First-principles data

## tetragonal Zn4Mg3Sc (space group I4/mmm, no. 139)
r²SCAN results
Im ε_inter at ħω = 3 eV: 15
Im ε_inter at ħω = 5 eV: 4.2

## tetragonal Ir3NiSr2As4 (space group P-4m2, no. 115)
r²SCAN results
Im ε_inter at ħω = 0.5 eV: 61
Im ε_inter at ħω = 0.75 eV: 49
Im ε_inter at ħω = 1 eV: 30
Im ε_inter at ħω = 1.25 eV: 25
Im ε_inter at ħω = 1.5 eV: 19
Im ε_inter at ħω = 2 eV: 9.7